1. reaction 1/2 [RhCl(PF3)2]2(g) + 4/3 Al(CH3)3(g) → RhAl(s) + 1/3 AlCl3(g) + 2 PF3(g) + 4 CH3(g): r2SCAN+rVV10//rev-vdW-DF2 (remark: this method missed its lab check, putting depositions too far uphill) Gibbs free energy of reaction at 400 °C and 1 bar partial pressure of each gas -0.04 eV
2. the reaction Ni(PF3)4(g) + SiH4(g) → NiSi(s) + 4 PF3(g) + 2 H2(g): optB88-vdW//rev-vdW-DF2 (remark: this method missed its lab check, putting depositions too far uphill) Gibbs free energy of reaction at 200 °C and 1 bar partial pressure of each gas -2.22 eV, Gibbs free energy of reaction at 300 °C and 1 bar partial pressure of each gas -2.79 eV, Gibbs free energy of reaction at 400 °C and 1 bar partial pressure of each gas -3.36 eV